## La2CoSnO6 in C2/m
r2SCAN+U results
electron effective mass mn* (density of states): 18 m0
electron effective density of states (Nc) at 300 K: 1.9e+21 cm⁻³
energy difference from the first conduction band to the next with the same spin: 0.07 eV
effective mass of a hole (m*h): 2.5 m0
hole density-of-states effective mass: 2.9 m0
NV (300 K): 1.2e+20 cm⁻³

## BaLaCuO₂(BO₃) in #100
r²SCAN results
electron effective mass mn* (density of states): 1.8 m0
electron effective density of states (Nc) at 300 K: 6.2e+19 cm⁻³
energy difference from the first conduction band to the next with the same spin: 3.66 eV
effective mass of a hole (m*h): 0.62 m0
hole density-of-states effective mass: 2.3 m0
NV (300 K): 9e+19 cm⁻³